Simulation summary

- TiSi3C4 (P-4m2): r2SCAN ΔH<sub>f</sub> -0.26 eV per atom
- SrCaBr<sub>2</sub> (R-3m, No. 166): r2SCAN ΔH<sub>f</sub> -1.66 eV per atom
- MgAuSb (F-43m, No. 216): r2SCAN+SOC ΔH<sub>f</sub> -0.50 eV per atom
- Sc<sub>2</sub>MnOs<sub>2</sub>Sn (P-3m1, No. 164): PBEsol ΔH<sub>f</sub> -0.16 eV per atom
- CrMo<sub>2</sub>Os<sub>6</sub>Si<sub>3</sub> (Immm, No. 71): OFR2 (remark: doubtful: it includes the strain energy of another functional's geometry) ΔH<sub>f</sub> 0.00 eV per atom
- RbLiCd3O4 (Cm): HSE06 ΔH<sub>f</sub> -1.21 eV per atom
- InNbF6 (Fm-3m): SevenNet-0 (machine-learned potential) ΔH<sub>f</sub> -2.70 eV per atom
- LiYSe2 (P4/mmm): RPA@r2SCAN ΔH<sub>f</sub> -1.88 eV per atom
- Sn<sub>2</sub>Pb<sub>2</sub>SSe<sub>2</sub>Te (Pmm2, No. 25): PBEsol ΔH<sub>f</sub> -0.42 eV per atom
- LaInCN<sub>2</sub>O<sub>2</sub> (P3m1, No. 156): PBEsol ΔH<sub>f</sub> -1.35 eV per atom
- ZrTa2Al4 (I4/mmm): rev-vdW-DF2 ΔH<sub>f</sub> -0.36 eV per atom
- Cd3S2Se (P31m): PBEsol ΔH<sub>f</sub> -0.62 eV per atom
- Cu<sub>4</sub>ZnSn (F-43m, No. 216): HSE06 (remark: doubtful: it includes the strain energy of another functional's geometry) ΔH<sub>f</sub> 0.00 eV per atom
- BaLiSn (P6<sub>3</sub>/mmc, No. 194): LDA ΔH<sub>f</sub> -0.49 eV per atom
- CaCo<sub>2</sub>Si<sub>2</sub>N (I4/mmm, No. 139): MACE-MPA-0 (machine-learned potential) ΔH<sub>f</sub> -0.76 eV per atom
- In<sub>2</sub>Al<sub>4</sub>P<sub>3</sub>Bi<sub>3</sub> (P3m1, No. 156): PBEsol ΔH<sub>f</sub> -0.08 eV per atom
- Y2SiSe (I41/amd): HSE06 (remark: doubtful: it includes the strain energy of another functional's geometry) ΔH<sub>f</sub> -1.52 eV per atom
- NiZnGe (Imma): PET-OMat-S (machine-learned potential) ΔH<sub>f</sub> -0.11 eV per atom
- Ti<sub>2</sub>WSi<sub>6</sub> (C222, No. 21): vdW-DF2 (remark: doubtful: it includes the strain energy of another functional's geometry) ΔH<sub>f</sub> -0.06 eV per atom
- SrLiSi (P6<sub>3</sub>/mmc, No. 194): HSE06 ΔH<sub>f</sub> -0.20 eV per atom
- BeCd<sub>4</sub>SeTe<sub>4</sub> (R3m, No. 160): PET-OMAD-S+D3(BJ) (machine-learned potential) ΔH<sub>f</sub> -0.26 eV per atom
- OsGaAl (I4mm): PET-OMat-S (machine-learned potential) ΔH<sub>f</sub> -0.36 eV per atom
- CsPH2 (Imm2): r2SCAN ΔH<sub>f</sub> -0.37 eV per atom
- NbHfS4 (P-6m2): r2SCAN+rVV10 (remark: doubtful: it includes the strain energy of another functional's geometry) ΔH<sub>f</sub> -1.42 eV per atom
- HfRhPtIn (I-4m2): HSE06 (remark: doubtful: it includes the strain energy of another functional's geometry) ΔH<sub>f</sub> -1.00 eV per atom
- Hf2NSe (R3m): PBEsol ΔH<sub>f</sub> -1.43 eV per atom
- KRb3BrCl3F4 (Amm2): LDA (remark: doubtful: it includes the strain energy of another functional's geometry) ΔH<sub>f</sub> -2.05 eV per atom
- CrAu<sub>5</sub> (Cmmm, No. 65): r2SCAN-L (remark: doubtful: it includes the strain energy of another functional's geometry) ΔH<sub>f</sub> 0.01 eV per atom
- VCu<sub>3</sub> (Fm-3m, No. 225): BLYP ΔH<sub>f</sub> 0.17 eV per atom
- BaMgSi (P4/nmm, No. 129): HSE06 (remark: doubtful: it includes the strain energy of another functional's geometry) ΔH<sub>f</sub> -0.45 eV per atom
- SrGeBr<sub>6</sub> (Fm-3m, No. 225): r2SCAN+rVV10+SOC ΔH<sub>f</sub> -1.20 eV per atom
- InGa4P5 (R3m): r2SCAN ΔH<sub>f</sub> -0.47 eV per atom